{"formula": "MgCdTe2", "sg": "P3m1", "xc": "PET-OMAD-S (machine-learned potential)", "bulk modulus [GPa]": 37}
{"formula": "HgMgI4", "sg": "P-4m2", "xc": "PBE+D3", "bulk modulus [GPa]": 14}